r2SCAN+U gives lithium osmium vanadium oxide (Li2OsVO6) [R3] a ΔHf of -2.0 eV per atom.
r2SCAN+rVV10 predicts that rubidium silver vanadium sulfide (RbAg2VS4) [Ama2] has a ΔHf of -0.8 eV per atom.
r²SCAN predicts that potassium magnesium palladium fluoride (K2MgPdF6) [P4/mmm] has a ΔHf of -2.8 eV per atom.
r2SCAN+rVV10 gives potassium thallium silver sulfide (KTl2Ag3S3) [P21/m] a ΔHf of -0.4 eV per atom.
r2SCAN+U predicts that Na2NiPdF6 [R3] has a ΔHf of -2.3 eV per atom.
r2SCAN+U gives actinium cobalt oxide (AcCoO3) [Pm-3m] a ΔHf of -2.5 eV per atom.
r2SCAN+rVV10 gives BeHF [Aem2] a ΔHf of -1.8 eV per atom.
PBE gives lithium tellurate [Imma] a ΔHf of -1.5 eV per atom.
PBE predicts that cesium zirconium selenide (Cs4ZrSe4) [P-421c] (spin-unpolarized) has a ΔHf of -1.3 eV per atom.
r²SCAN predicts that Fe7RhN [I-4m2] has a ΔHf of -0.1 eV per atom.
r2SCANh gives cadmium disulfate [P21/c] a ΔHf of -1.4 eV per atom.
r2SCAN+U predicts that Rb2NaFeF6 [Fm-3m] has a ΔHf of -3.0 eV per atom.
r²SCAN predicts that chalcopyrite copper aluminium diselenide has a ΔHf of -0.8 eV per atom.
r2SCAN+U gives MnKOCl2 [I4/mcm] a ΔHf of -1.8 eV per atom.
r2SCAN+rVV10 predicts that strontium gallium osmium oxide (Sr2GaOsO6) [C2] has a ΔHf of -2.4 eV per atom.
r²SCAN predicts that Ca3In2Te4 [P-3m1] has a ΔHf of -1.4 eV per atom.
PBE gives gadolinium aluminum oxide (Gd3AlO6) [Cmc21] a ΔHf of -3.4 eV per atom.
r²SCAN gives strontium scandium phosphide (Sr3Sc2P4) [C2/c] a ΔHf of -1.4 eV per atom.
r2SCAN+rVV10 gives SnBrCl [Pnma] a ΔHf of -1.0 eV per atom.
r²SCAN gives GdPd2Al3 intermetallic [P6/mmm] a ΔHf of -0.9 eV per atom.
HSE06 gives MgB2C2 [P-3m1] a ΔHf of 0.0 eV per atom.
r²SCAN predicts that K2BN2 [I4/mmm] has a ΔHf of -0.4 eV per atom.
r2SCAN+U gives calcium manganese oxide (Ca2MnO3) [C2/c] a ΔHf of -2.8 eV per atom.
r²SCAN predicts that Cs2P4S11 [C2] has a ΔHf of -0.6 eV per atom.
r2SCAN+U gives lithium manganese oxide (LiMn4O8) [Cm] a ΔHf of -1.9 eV per atom.
r²SCAN predicts that CoNbGeH [P4/nmm] has a ΔHf of -0.2 eV per atom.
r²SCAN gives Lu3Ni2AgAl3 intermetallic [P-62m] (spin-unpolarized) a ΔHf of -0.5 eV per atom.
HSE06 gives strontium calcium germanide (SrCaGe) [Pnma] a ΔHf of -0.7 eV per atom.
HSE06 predicts that tetragonal thallium indium diselenide has a ΔHf of -0.6 eV per atom.
PBE gives barium calcium tungstate [C2/m] a ΔHf of -2.8 eV per atom.
r²SCAN gives lithium silver vanadium sulfide (LiAg2VS4) [P-42m] a ΔHf of -0.7 eV per atom.
r²SCAN predicts that Mg7Mn [Im-3m] has a ΔHf of 0.1 eV per atom.